Compound  Case  Theory  Remark  Segregation energy from a substitutional site in bulk W (negative if bound) [eV]
Mo at the Σ3 (112)[1-10] symmetric tilt grain boundary in bcc W  substituting on the most open W site, one solute atom per 0.74 nm²  r2SCAN  this method missed its lab check  0.00